Simulation summary

time-dependent r²SCAN gives γ-TiAl (space group P4/mmm) a main EELS peak energy (TDDFT) of 16.8 eV.
time-dependent r²SCAN predicts that Ru₂O₅ (space group C2/c) has a main EELS peak energy (TDDFT) of 30.1 eV.
time-dependent r²SCAN predicts that Pt₅WP (space group P4/mmm) has a main EELS peak energy (TDDFT) of 29.2 eV.
time-dependent r²SCAN gives CuBC4N4 (space group P-43m) a main EELS peak energy (TDDFT) of 19.9 eV.
time-dependent LDA predicts that La₂Li₂Si₃ (space group Cmcm) has a main EELS peak energy (TDDFT) of 14.0 eV.
time-dependent r²SCAN gives chalcopyrite InLiSe₂ a main EELS peak energy (TDDFT) of 14.7 eV.
time-dependent LDA predicts that ReCs₂Cl₆ (space group Fm3̄m) has a main EELS peak energy (TDDFT) of 22.9 eV.
time-dependent r²SCAN gives Al₂SiS (space group I4̄2d) a main EELS peak energy (TDDFT) of 16.2 eV.
time-dependent r²SCAN predicts that Mn₃Fe₃P₄O₁₆ (space group P2₁) has a main EELS peak energy (TDDFT) of 24.3 eV.
time-dependent r²SCAN predicts that Pt₅TiP (space group P4/mmm) has a main EELS peak energy (TDDFT) of 28.5 eV.
time-dependent r²SCAN predicts that AlW₂B₂ (space group Cmmm) has a main EELS peak energy (TDDFT) of 24.0 eV.
time-dependent r²SCAN predicts that V₄CaSe₈ (space group F4̄3m) has a main EELS peak energy (TDDFT) of 19.3 eV.
time-dependent r²SCAN predicts that Ir₂ScB₂ (space group I4/mmm) has a main EELS peak energy (TDDFT) of 25.1 eV.
time-dependent r²SCAN gives PbCa₂Ge₂ (space group P4/mbm) a main EELS peak energy (TDDFT) of 13.5 eV.
time-dependent r²SCAN predicts that Sm₂Li₂Si₃ (space group Cmcm) has a main EELS peak energy (TDDFT) of 15.3 eV.
time-dependent r²SCAN predicts that MgS₂C₂N₂ (space group C2/m) has a main EELS peak energy (TDDFT) of 19.1 eV.
time-dependent r²SCAN predicts that Al₄FeMn₂ (space group C2/m) has a main EELS peak energy (TDDFT) of 17.8 eV.
time-dependent r²SCAN gives MgAl2S4 (space group Cccm) a main EELS peak energy (TDDFT) of 19.0 eV.
time-dependent r²SCAN gives 5H-CaAlSi (space group P-6m2) a main EELS peak energy (TDDFT) of 14.1 eV.
time-dependent LDA gives VOs (space group Pm-3m) a main EELS peak energy (TDDFT) of 27.1 eV.
time-dependent r²SCAN gives IrRhCa₂O₆ (space group C2/m) a main EELS peak energy (TDDFT) of 37.1 eV.
time-dependent r²SCAN gives Al₁₀Ru₂Gd (space group Cmcm) a main EELS peak energy (TDDFT) of 16.9 eV.
time-dependent r²SCAN predicts that α-cristobalite SiO2 (space group P41212) has a main EELS peak energy (TDDFT) of 23.7 eV.
time-dependent r²SCAN gives ZnAl2S4 (space group Fd-3m) a main EELS peak energy (TDDFT) of 19.7 eV.
time-dependent r²SCAN predicts that MnC₆H₂O₄N₂·2H₂O (space group P1̄) has a main EELS peak energy (TDDFT) of 24.2 eV.
time-dependent r²SCAN predicts that Fe₈Si (space group I4/mmm) has a main EELS peak energy (TDDFT) of 23.4 eV.
time-dependent r²SCAN gives Hf₃SiC (space group Cmcm) a main EELS peak energy (TDDFT) of 19.5 eV.
time-dependent r²SCAN predicts that GdMo2SiC (space group Cmcm) has a main EELS peak energy (TDDFT) of 19.3 eV.
time-dependent r²SCAN predicts that rhombohedral GeSe (space group R3m) has a main EELS peak energy (TDDFT) of 17.1 eV.
time-dependent r²SCAN gives Al₂CrTi₃ (space group Cmmm) a main EELS peak energy (TDDFT) of 17.4 eV.
time-dependent r²SCAN predicts that pyrochlore iridate Ir₂Y₂O₇ has a main EELS peak energy (TDDFT) of 36.5 eV.
time-dependent r²SCAN gives double perovskite RuLa₂LiO₆ a main EELS peak energy (TDDFT) of 30.8 eV.